Calculated properties

MgO$_{4}$Zn$_{3}$ [Cmcm, no. 63], (100)-oriented surface, 7.8 Å film
functional: SevenNet-l3i5 (machine-learned potential)
surface energy: 2.43 J/m²